At the r2SCAN meta-GGA level, silver copper fluoride (AgCu3F9) (space group P2_1/m) shows a volume of 12.0 Å³/atom.
At the r2SCAN meta-GGA level, Sc13Hf2 (space group P-1) shows a states at Fermi level with spin-orbit coupling of 1.16 per eV per atom and a cohesive energy with spin-orbit coupling of 4.19 eV/atom.
At the r2SCAN+U level, thallium cadmium manganese fluoride (Tl2CdMnF6) (space group Fm-3m) shows an energy above hull of 0.0 meV/atom, a density of 7.09 g/cm³ and a formation energy with spin-orbit coupling of -2.385 eV/atom.
According to r2SCAN+U+rVV10, Cs2SnVBr6 (space group Fm-3m) has a mean electron mass of 1.10 m_e.